Computed values

Task: estimate the r2SCAN+rVV10 result for Ba5P3 in P63/mcm, #193.
Answer: V/N 35.0 Å³/atom

Q: What does r2SCAN+rVV10 give for H2O8P2Ti in P21/c, #14?
A: The Ti rms displacement from equilibrium along a, ⟨u_a²⟩^(1/2), at 298 K is 0.069 Å, the square root of the b-axis mean-square displacement of Ti at 298 K is 0.069 Å, the √⟨u_c²⟩ of Ti at 298 K is 0.080 Å, the H rms displacement from equilibrium along a, ⟨u_a²⟩^(1/2), at 298 K is 0.180 Å, the square root of the b-axis mean-square displacement of H at 298 K is 0.227 Å and the √⟨u_c²⟩ of H at 298 K is 0.182 Å.

Q: What does HSE06 give for O12SnV6 in R-3, #148?
A: The largest absolute integrated magnetization in any V atomic sphere is 1.60 μB.

Task: estimate the DD-RSH-CAM result for W vacancy in Tb3WO6(BO3) in P63 (remark: further charges may be stable; 4f levels left out).
Answer: transition level ε(1+/2-) measured from the VBM 2.83 eV and transition level ε(1+/2-) measured down from the CBM 3.35 eV

Q: What does r2SCAN with spin–orbit coupling give for NbO4V in P21/c, #14?
A: The m_orb(Nb) for M ∥ [1 0 −0.29] is -0.003 μB and the m_orb(V) for M ∥ [1 0 −0.29] is -0.036 μB.

Task: estimate the r2SCAN result for Sc2SnC in R-3m.
Answer: visible transmittance T_vis at a film thickness of 10 nm 28 %

Q: What does r2SCAN give for Al2IrSr in R3m, #160?
A: The zz component of the Ir electric-field-gradient tensor in its principal axis system is 24.3 ×10²¹ V/m² and the Ir-site field-gradient asymmetry parameter is 0.00.

Task: estimate the r2SCAN with spin–orbit coupling result for electron transport in CdC6O4Cl2·3H2O in C2/c, #15 (remark: The undoped crystal's own electrons and holes change the coefficient by 10 μV/K or more up to 10¹⁸ per cm³ at 900 K, and the second set's often at heavier doping and lower temperature too. Those values hang on the gap, and on giving electrons and holes the same relaxation time. r2SCAN usually makes a gap too narrow. HSE06 gives these bands a gap of 2.11 eV; The electrons are so heavy that they may hop rather than move in bands, which the calculation assumes).
Answer: (S²σ/τ)_max at T = 600 K 5.4 ×10¹⁰ W/(m K² s)

Q: What does r2SCAN+rVV10 give for rhombohedral Ga2O3(0001) on cubic C(111)?
A: The shortest film–substrate distance is 2.54 Å.

Task: estimate the r2SCAN with HSE06 band edges result for the Nb_Ti defect in Mg6O8Ti in Fm-3m, #225 (in the growth that favours it most) (remark: further charges may be stable).
Answer: energy of formation for net charge +1 with the electron chemical potential at the VBM -2.95 eV and energy of formation for net charge 0 with the electron chemical potential at the VBM 1.58 eV

Task: estimate the r2SCAN with spin–orbit coupling result for AlMnNi6 in P4/mmm, #123.
Answer: MAE per unit volume 0.080 MJ/m³, MCA energy 0.0063 meV per magnetic atom, μ₀H_K 0.24 T, κ (magnetic hardness) 0.37 and BH_max limit 116 kJ/m³

Task: estimate the r2SCAN with HSE06 band edges result for vanadium substituting for Te in BaO9Te4 in C2/c, #15 (site 8f at 0.11 0.17 0.28).
Answer: transition level ε(1+/0) measured from the VBM 2.46 eV, transition level ε(1+/0) measured down from the CBM 1.84 eV, transition level ε(0/1-) measured from the VBM 2.69 eV, transition level ε(0/1-) measured down from the CBM 1.60 eV, transition level ε(1-/2-) measured from the VBM 2.71 eV and transition level ε(1-/2-) measured down from the CBM 1.59 eV